First-principles data

Compound & Symmetry & Method & Result \\
\hline
Mn$_{2}$(AsO$_{4}$)(OH) & Pnnm, no. 58 & r2SCAN+U & electrons per atom (filled shells, Mn 3d) 5.2; band centre from the valence band top (filled shells, Mn 3d) -2.39 eV; electrons per atom (filled shells, H 1s) 0.3; band centre from the valence band top (filled shells, H 1s) -6.95 eV; electrons per atom (filled shells, As 4s) 0.5; band centre from the valence band top (filled shells, As 4s) -9.99 eV \\
LaPd$_{6}$Al$_{4}$ & P$\bar{6}$m2, no. 187 & r2SCAN & electrons per atom (filled shells, Al 3p) 2.0; band centre from the Fermi level (filled shells, Al 3p) -3.49 eV \\
PbAl$_{2}$S$_{4}$ & Cccm, no. 66 & r2SCAN & electrons per atom (filled shells, Pb 6s) 2.0; band centre from the valence band top (filled shells, Pb 6s) -6.48 eV; electrons per atom (filled shells, Pb 6p) 1.3; electrons per atom (filled shells, Al 3p) 1.6; electrons per atom (filled shells, S 3p) 4.7; band centre from the valence band top (filled shells, S 3p) -1.86 eV \\
SnB$_{5}$O$_{7}$F$_{3}$ & Cmc2$_{1}$, no. 36 & r2SCAN & electrons per atom (filled shells, O 2p) 4.9; band centre from the valence band top (filled shells, O 2p) -4.16 eV; electrons per atom (filled shells, F 2p) 5.5; band centre from the valence band top (filled shells, F 2p) -4.54 eV \\
CaMg$_{3}$Ni$_{2}$ & P6/mmm, no. 191 & r2SCAN & electrons per atom (filled shells, Ni 3d) 9.2; band centre from the Fermi level (filled shells, Ni 3d) -1.41 eV \\
La$_{4}$CoAu$_{2}$ & C2/m, no. 12 & r2SCAN & electrons per atom (filled shells, La 5d) 2.2; band centre from the Fermi level (filled shells, La 5d) -1.76 eV; electrons per atom (filled shells, La 4f) 0.2; band centre from the Fermi level (filled shells, La 4f) -1.60 eV; electrons per atom (filled shells, Co 3d) 8.0; band centre from the Fermi level (filled shells, Co 3d) -1.68 eV \\
cobalt hydroxybromide (Co$_{2}$(OH)$_{3}$Br) & C2/m, no. 12 & r2SCAN+U & electrons per atom (filled shells, Br 4p) 5.6; band centre from the valence band top (filled shells, Br 4p) -2.56 eV \\
Rh4Pt4Sb & I4/mmm & r2SCAN & electrons per atom (filled shells, Rh 4d) 8.3; band centre from the Fermi level (filled shells, Rh 4d) -2.64 eV; electrons per atom (filled shells, Pt 5d) 8.9; band centre from the Fermi level (filled shells, Pt 5d) -3.62 eV; electrons per atom (filled shells, Sb 5s) 1.4; band centre from the Fermi level (filled shells, Sb 5s) -11.24 eV \\